DFT results

[HSE06 hybrid DFT] ordered Ga₀.₅Al₀.₅N (#166), uniaxial [0001] strain of +1.5%: theoretical smallest direct gap = 3.821 eV
[DD-r2SCANH] Ba2SrCaS4 (P2/m): theoretical smallest direct gap = 3.912 eV
[HSE06 hybrid DFT] Zn₃Ga₂Se₆ (zinc gallium selenide) (#146), uniaxial [0001] strain of +2%: theoretical smallest direct gap = 2.246 eV
[HISS] MgAlGaSnAs₄ (#82), external pressure of 1 GPa: theoretical smallest direct gap = 2.081 eV
[vdW-DF-cx] BaCaC4N4S4 (C2): theoretical smallest direct gap = 3.599 eV
[HSE06 hybrid DFT] BaCF (#12): theoretical smallest direct gap = 4.749 eV
[HSE06 hybrid DFT] ZrTi2O6 (Cm), at 10 GPa: theoretical smallest direct gap = 4.822 eV
[DFT-LDA] ordered Cd₀.₅Zn₀.₅S (#156), under biaxial strain of +1% in the (0001) plane: theoretical smallest direct gap = 1.121 eV
[HSE06+D3(BJ)] Mo₃S₄SeTe (#8), external pressure of 4 GPa: theoretical smallest direct gap = 1.815 eV
[HSE06@PBE] GaAl2As2Sb (I-4m2): theoretical smallest direct gap = 1.678 eV
[PBE0] BiSAt (P21/m), +4.5% uniaxial strain along [100], other dimensions held: theoretical smallest direct gap = 2.816 eV
[r2SCAN meta-GGA] Al₂Se₂Te (#71): theoretical smallest direct gap = 0.583 eV
[r2SCAN+D3(BJ)] PtSSe (#166), +5.4% [1-100]/[0001] shear strain: theoretical smallest direct gap = 0.937 eV
[HSE06 hybrid DFT] CsHTe (#11): theoretical smallest direct gap = 3.386 eV
[HSE06 hybrid DFT] HfSnS₂Se₂ (#6): theoretical smallest direct gap = 1.191 eV
[HSEsol] half-Heusler ScAuSn (F-43m), at 8 GPa: theoretical smallest direct gap = 1.919 eV